According to DFT (r2SCAN), a (0 1 0)-oriented surface of orthorhombic Zr₂Cu₂Si₃ [Cmcm, No. 63] has an E_ads(H) from r2SCAN of 0.082 eV.
According to DFT (r2SCAN), a (1 1 0)-oriented surface of orthorhombic NiPdSi₂ [Pmc2₁, No. 26] has an E_ads(H) from r2SCAN of -0.68 eV, an E_ads(S) from r2SCAN of -1.434 eV and a r²SCAN adsorption energy difference ΔE_H* − ΔE_S* of 0.76 eV.